DFT results

When MgZnO₂ [Cm, #8] is calculated with PBE, the minimum first-shell distance around O is 1.980 Å and the maximum first-shell bond length around oxygen is 2.024 Å.
When tantalum pentoxide [C2/m, #12] is calculated with PBE, the minimum first-shell distance around O is 1.866 Å and the maximum first-shell bond length around oxygen is 2.090 Å.